First-principles data

HSE06 run on interstitial H atom in the vicinity of the a-ZrO2/a-Al2O3 interface, distance to interface 1 = 2.2 Å, in a-Al2O3, CN(O) = 1 at q = +1, CN(Al) = 1 at q = -1 (remark: one site in one model; a metastable level; the H stays a proton, with its electrons on the stack's own atoms; this method missed its lab check; includes rebonding) finished: vertical level above valence band of amorphous ZrO2 (charge -1 to 0) = 0.12 eV, relaxation energy after the vertical transition (charge -1 to 0) = 3.24 eV, mass-weighted displacement ΔQ between the charge states (0/-1) = 17.7 amu^½ Å